First-principles data

Task: estimate the r2SCAN result for AlB$_{26}$C$_{6}$MgN$_{20}$Na [No. 143].
Answer: volume 9.7 Å³ per atom

Task: estimate the r2SCAN result for Tb2Sc2SnSiO [C2/m].
Answer: volume 20.9 Å³ per atom